Crystal  Symmetry  Theory  Remark  Magnetic moment per atom [Bohr magnetons per atom]
GaCr3S6  P3m1  r2SCAN  the magnetic order is undecided  0.15
Mn2GaGe  I4mm  r2SCAN  -  0.01